First-principles data

Na2CdSnSe4 [C2/m, monoclinic], (010) in-plane biaxial strain of -1.5% / GGA-PBEsol / elastic strain energy: 2.903 meV per atom / ⟨σ∥⟩ (tension positive): -1.250 GPa
InGa2AlSb4 [R3m, rhombohedral], (11-20) in-plane biaxial strain of -1% / GGA-PBE / elastic strain energy: 1.850 meV per atom / ⟨σ∥⟩ (tension positive): -0.915 GPa
Ta2O5 [Pbam, orthorhombic], shear strain of +2.4% between the [100] and [010] directions / GGA-PBEsol / elastic strain energy: 0.944 meV per atom / shearing stress (τ): 0.716 GPa
Ni8GeSi7 [Pm, monoclinic], (100) in-plane biaxial strain of +3% / GFN1-xTB (tight binding) (remark: doubtful: it relaxed to a cell whose proportions differ from the given one's by over 8%) / elastic strain energy: 4.618 meV per atom / ⟨σ∥⟩ (tension positive): 1.758 GPa